DFT results

According to r2SCAN with a full core hole, an O atom (neighbours Ga at 1.83 Å (which has 4 O), Ga at 1.84 Å (5 O), Ga at 2.02 Å (5 O)) in amorphous In-Ga mixed oxide with a molar In-to-Ga ratio of 1:5 (pristine, quenched model 4, 1 eV broadening, energies calibrated against the measured ZnO peak) (remark: such values missed their lab check; a learned potential made the glass) has an onset of the O K-edge absorption (where the cross-section reaches 0.25 Mb) of 532.26 eV, a centroid of the O K-edge absorption (over 528 to 548 eV) of 538.99 eV, a peak energy of the O K-edge absorption (1st of 3 peaks) of 533.9 eV, a peak energy of the O K-edge absorption (2nd of 3 peaks) of 539.3 eV and a peak energy of the O K-edge absorption (3rd of 3 peaks) of 544.8 eV.
According to r2SCAN with a full core hole, an O atom (neighbours Zn at 1.90 Å (which has 4 O), Zn at 1.93 Å (4 O), In at 2.11 Å (6 O)) in amorphous In-Ga-Zn oxide (In:Ga:Zn = 2:1:3) (defect-free, quenched sample 4, 1 eV broadening, energy scale calibrated to ZnO's measured peak) (remark: such values missed their lab check; a learned potential made the glass) has an onset of the O K-edge absorption (where the cross-section reaches 0.25 Mb) of 531.85 eV, a centroid of the O K-edge absorption (over 528 to 548 eV) of 538.35 eV, a peak energy of the O K-edge absorption (1st of 3 peaks) of 533.9 eV, a peak energy of the O K-edge absorption (2nd of 3 peaks) of 537.0 eV and a peak energy of the O K-edge absorption (3rd of 3 peaks) of 545.6 eV.
At the r2SCAN with half a core hole level, an O atom (neighbours Ga at 1.84 Å (which has 4 O), In at 2.07 Å (5 O), In at 2.15 Å (5 O)) in a-InGaZnO₄ (low density, 5.53 g/cc) (pristine, quenched model 6, 1 eV broadening, energies calibrated against the measured ZnO peak) (remark: such values missed their lab check; a learned potential made the glass) shows an onset of the O K-edge absorption (where the cross-section reaches 0.25 Mb) of 531.57 eV, a centroid of the O K-edge absorption (over 528 to 548 eV) of 538.84 eV, a peak energy of the O K-edge absorption (1st of 3 peaks) of 536.2 eV, a peak energy of the O K-edge absorption (2nd of 3 peaks) of 538.8 eV and a peak energy of the O K-edge absorption (3rd of 3 peaks) of 547.1 eV.
According to LAK with a full core hole on r2SCAN geometries, an O atom (neighbours Ga at 1.81 Å (which has 5 O), Ga at 1.83 Å (5 O), In at 2.09 Å (6 O)) in amorphous In-Ga-Zn-O (In:Ga:Zn = 2:3:1) (pristine, quenched model 6, 1 eV broadening, energies calibrated against the measured ZnO peak) (remark: such values missed their lab check; a learned potential made the glass) has an onset of the O K-edge absorption (where the cross-section reaches 0.25 Mb) of 532.33 eV, a centroid of the O K-edge absorption (over 528 to 548 eV) of 539.30 eV, a peak energy of the O K-edge absorption (1st of 4 peaks) of 534.1 eV, a peak energy of the O K-edge absorption (2nd of 4 peaks) of 536.9 eV, a peak energy of the O K-edge absorption (3rd of 4 peaks) of 539.1 eV and a peak energy of the O K-edge absorption (4th of 4 peaks) of 541.7 eV.
At the r2SCAN with a full core hole level, an O atom (neighbours Zn at 2.04 Å (which has 4 O), In at 2.11 Å (5 O), In at 2.18 Å (6 O)) in amorphous In-Zn oxide (In:Zn = 2:1) (defect-free, quenched sample 4, 1 eV broadening, energy scale calibrated to ZnO's measured peak) (remark: such values missed their lab check; a learned potential made the glass) shows an onset of the O K-edge absorption (where the cross-section reaches 0.25 Mb) of 530.98 eV, a centroid of the O K-edge absorption (over 528 to 548 eV) of 538.21 eV, a peak energy of the O K-edge absorption (1st of 5 peaks) of 533.1 eV, a peak energy of the O K-edge absorption (2nd of 5 peaks) of 536.5 eV, a peak energy of the O K-edge absorption (3rd of 5 peaks) of 538.8 eV and a peak energy of the O K-edge absorption (4th of 5 peaks) of 542.0 eV.
At the LAK with a full core hole on r2SCAN geometries level, an O atom (of a hydroxyl; neighbours In at 2.10 Å (which has 6 O), In at 2.11 Å (5 O), In at 2.25 Å (6 O); H at 0.991 Å; 0.99 Å from the defect) at interstitial H (charge +1; as a hydroxyl; nearest metals In at 2.3 Å, In at 2.6 Å, In at 2.7 Å, In at 2.9 Å and In at 3.3 Å) in amorphous In-Ga-Zn-O (In:Ga:Zn = 3:1:1) (broadened by 1 eV, energy scale aligned to the experimental peak of ZnO) (remark: such values missed their lab check; a learned potential made the glass; includes a lasting rearrangement of the glass) shows an onset of the O K-edge absorption (where the cross-section reaches 0.25 Mb) of 533.66 eV, a centroid of the O K-edge absorption (over 528 to 548 eV) of 539.85 eV, a peak energy of the O K-edge absorption (1st of 3 peaks) of 536.2 eV, a peak energy of the O K-edge absorption (2nd of 3 peaks) of 539.3 eV and a peak energy of the O K-edge absorption (3rd of 3 peaks) of 541.4 eV.
At the r2SCAN with a full core hole level, an O atom (neighbours Ga at 2.09 Å (which has 5 O), In at 2.13 Å (5 O), In at 2.25 Å (5 O), In at 2.51 Å (6 O)) in amorphous In-Ga oxide (In:Ga = 1:1) (defect-free, quenched sample 8, 1 eV broadening, energy scale calibrated to ZnO's measured peak) (remark: such values missed their lab check; a learned potential made the glass) shows an onset of the O K-edge absorption (where the cross-section reaches 0.25 Mb) of 531.28 eV, a centroid of the O K-edge absorption (over 528 to 548 eV) of 538.08 eV, a peak energy of the O K-edge absorption (1st of 3 peaks) of 533.9 eV, a peak energy of the O K-edge absorption (2nd of 3 peaks) of 535.7 eV and a peak energy of the O K-edge absorption (3rd of 3 peaks) of 537.5 eV.
According to r2SCAN with a full core hole, the mean spectrum of 56 random O atoms in amorphous In-Ga-Zn-O (In:Ga:Zn = 5:1:6) (without defects, with a broadening of 1 eV, energy calibration based on the measured peak position of ZnO) (remark: such values missed their lab check; a learned potential made the glass) has an onset of the O K-edge absorption (where the cross-section reaches 0.25 Mb) of 531.65 eV, a centroid of the O K-edge absorption (over 528 to 548 eV) of 538.41 eV, a peak energy of the O K-edge absorption (1st of 2 peaks) of 534.0 eV and a peak energy of the O K-edge absorption (2nd of 2 peaks) of 537.5 eV.
According to LAK with a full core hole on r2SCAN geometries, an O atom (neighbours Ga at 1.87 Å (which has 5 O), Zn at 1.94 Å (4 O), Ga at 2.07 Å (5 O), Zn at 2.21 Å (5 O)) in amorphous Ga-Zn mixed oxide with a molar Ga-to-Zn ratio of 1:1 (pristine, quenched model 8, 1 eV broadening, energies calibrated against the measured ZnO peak) (remark: such values missed their lab check; a learned potential made the glass) has an onset of the O K-edge absorption (where the cross-section reaches 0.25 Mb) of 532.23 eV, a centroid of the O K-edge absorption (over 528 to 548 eV) of 539.08 eV, a peak energy of the O K-edge absorption (1st of 3 peaks) of 534.3 eV, a peak energy of the O K-edge absorption (2nd of 3 peaks) of 538.4 eV and a peak energy of the O K-edge absorption (3rd of 3 peaks) of 542.0 eV.
According to r2SCAN with a full core hole, an O atom (neighbours Ga at 1.87 Å (which has 5 O), Ga at 1.88 Å (4 O), In at 2.14 Å (6 O)) in amorphous In-Ga mixed oxide with a molar In-to-Ga ratio of 1:2 (pristine, quenched model 2, 1 eV broadening, energies calibrated against the measured ZnO peak) (remark: such values missed their lab check; a learned potential made the glass) has an onset of the O K-edge absorption (where the cross-section reaches 0.25 Mb) of 532.73 eV, a centroid of the O K-edge absorption (over 528 to 548 eV) of 538.40 eV, a peak energy of the O K-edge absorption (1st of 3 peaks) of 534.2 eV, a peak energy of the O K-edge absorption (2nd of 3 peaks) of 537.2 eV and a peak energy of the O K-edge absorption (3rd of 3 peaks) of 542.8 eV.
At the r2SCAN with a full core hole level, a hydroxyl's O at interstitial H (charge +1) in amorphous In-Ga-Zn-O (In:Ga:Zn = 10:1:1) (remark: such values missed their lab check; a learned potential made the glass; some sites aren't minima in HSE06; some sites include a lasting rearrangement of the glass) shows an onset of the O K-edge absorption (where the cross-section reaches 0.25 Mb, with 1 eV broadening, calibrated to ZnO's measured peak, mean over 28 sites) of 533.27 eV, an onset of the O K-edge absorption (where the cross-section reaches 0.25 Mb, with 1 eV broadening, calibrated to ZnO's measured peak, lowest of 28 sites) of 532.49 eV, an onset of the O K-edge absorption (where the cross-section reaches 0.25 Mb, with 1 eV broadening, calibrated to ZnO's measured peak, highest of 28 sites) of 533.74 eV, a scatter (1σ) of the onset of the O K-edge absorption (over 28 sites) of 0.32 eV, an onset of the O K-edge absorption (where the cross-section reaches 0.25 Mb, with 1 eV broadening, calibrated to ZnO's measured peak, mean over the 6 sites where it's bonded to 2 In) of 533.11 eV and an onset of the O K-edge absorption (where the cross-section reaches 0.25 Mb, with 1 eV broadening, calibrated to ZnO's measured peak, mean over the 7 sites where it's bonded to 2 In and 1 Zn) of 533.41 eV.
According to r2SCAN with half a core hole, an O atom (neighbours In at 2.05 Å (which has 5 O), In at 2.09 Å (6 O), In at 2.19 Å (6 O); 2.94 Å from the defect) at an O vacancy (charge 0; the missing O was bonded to 1 In, 2 Ga and 1 Zn; nearest metals Ga at 1.6 Å, Ga at 1.6 Å, In at 2.2 Å, Zn at 2.4 Å and In at 3.7 Å) in amorphous In-Ga-Zn-O (In:Ga:Zn = 2:1:1) (broadened by 1 eV, energy scale aligned to the experimental peak of ZnO) (remark: such values missed their lab check; a learned potential made the glass) has an onset of the O K-edge absorption (where the cross-section reaches 0.25 Mb) of 530.65 eV, a centroid of the O K-edge absorption (over 528 to 548 eV) of 538.15 eV, a peak energy of the O K-edge absorption (1st of 2 peaks) of 533.0 eV and a peak energy of the O K-edge absorption (2nd of 2 peaks) of 538.1 eV.
At the r2SCAN with half a core hole level, an O atom (of a hydroxyl; neighbours Ga at 1.84 Å (which has 5 O), Zn at 1.93 Å (4 O); H at 0.993 Å; 0.99 Å from the defect) at interstitial H (charge +1; as a hydroxyl; nearest metals Zn at 2.5 Å, Ga at 2.5 Å, Ga at 2.6 Å, Zn at 2.6 Å and Ga at 2.7 Å) in amorphous In-Ga-Zn-O (In:Ga:Zn = 1:4:1) (broadened by 1 eV, energy scale aligned to the experimental peak of ZnO) (remark: such values missed their lab check; a learned potential made the glass) shows an onset of the O K-edge absorption (where the cross-section reaches 0.25 Mb) of 534.06 eV, a centroid of the O K-edge absorption (over 528 to 548 eV) of 540.79 eV and a peak energy of the O K-edge absorption (the only peak) of 542.2 eV.
At the LAK with a full core hole on r2SCAN geometries level, an O atom (of a hydroxyl; neighbours Zn at 2.05 Å (which has 5 O), Zn at 2.06 Å (4 O), In at 2.37 Å (5 O); H at 0.966 Å; 0.97 Å from the defect) at interstitial H (charge +1; as a hydroxyl; nearest metals Zn at 2.5 Å, Zn at 2.6 Å, In at 2.8 Å, Zn at 2.8 Å and Zn at 2.9 Å) in amorphous In-Ga-Zn oxide (In:Ga:Zn = 1:1:2) (1 eV broadening, energy scale calibrated to ZnO's measured peak) (remark: such values missed their lab check; a learned potential made the glass) shows an onset of the O K-edge absorption (where the cross-section reaches 0.25 Mb) of 532.64 eV, a centroid of the O K-edge absorption (over 528 to 548 eV) of 539.03 eV, a peak energy of the O K-edge absorption (1st of 3 peaks) of 534.7 eV, a peak energy of the O K-edge absorption (2nd of 3 peaks) of 538.7 eV and a peak energy of the O K-edge absorption (3rd of 3 peaks) of 546.7 eV.
According to r2SCAN with half a core hole, an O atom (of a hydroxyl; neighbours Zn at 1.93 Å (which has 4 O), Zn at 1.97 Å (4 O); H at 0.982 Å; 0.98 Å from the defect) at interstitial H (charge +1; as a hydroxyl; nearest metals Zn at 2.4 Å, Zn at 2.6 Å, Zn at 2.6 Å, Zn at 2.8 Å and Zn at 2.9 Å) in amorphous In-Zn mixed oxide with a molar In-to-Zn ratio of 1:5 (broadened by 1 eV, energy scale aligned to the experimental peak of ZnO) (remark: such values missed their lab check; a learned potential made the glass; includes a lasting rearrangement of the glass) has an onset of the O K-edge absorption (where the cross-section reaches 0.25 Mb) of 533.65 eV, a centroid of the O K-edge absorption (over 528 to 548 eV) of 540.04 eV, a peak energy of the O K-edge absorption (1st of 2 peaks) of 537.6 eV and a peak energy of the O K-edge absorption (2nd of 2 peaks) of 541.1 eV.
At the r2SCAN with half a core hole level, an O atom (neighbours Ga at 1.82 Å (which has 4 O), Zn at 1.90 Å (3 O), Zn at 1.95 Å (4 O); 3.13 Å from the defect) at an O vacancy (charge 0; the missing O was bonded to 3 Zn; nearest metals Zn at 1.6 Å, Zn at 1.7 Å, Zn at 2.1 Å, Zn at 3.0 Å and Zn at 3.0 Å) in amorphous In-Ga-Zn-O (In:Ga:Zn = 1:1:4) (broadened by 1 eV, energy scale aligned to the experimental peak of ZnO) (remark: such values missed their lab check; a learned potential made the glass) shows an onset of the O K-edge absorption (where the cross-section reaches 0.25 Mb) of 531.46 eV, a centroid of the O K-edge absorption (over 528 to 548 eV) of 538.94 eV, a peak energy of the O K-edge absorption (1st of 3 peaks) of 536.8 eV, a peak energy of the O K-edge absorption (2nd of 3 peaks) of 539.5 eV and a peak energy of the O K-edge absorption (3rd of 3 peaks) of 542.3 eV.